* adlayer of Cp on Si-terminated C54-TiSi2(111), cell cross-section 1.36 nm^2: optB88-vdW//rev-vdW-DF2 (remark: not checked against measurements) average formation energy per adsorbate at a coverage of 1.5 nm⁻², relative to gas-phase CH4 and H2 5.40 eV, average formation energy per adsorbate at a coverage of 2.2 nm⁻², relative to gas-phase CH4 and H2 5.46 eV, average formation energy per adsorbate at a coverage of 2.9 nm⁻², relative to gas-phase CH4 and H2 5.48 eV, average formation energy per adsorbate at a coverage of 3.7 nm⁻², relative to gas-phase CH4 and H2 5.56 eV, average formation energy per adsorbate at a coverage of 4.4 nm⁻², relative to gas-phase CH4 and H2 5.68 eV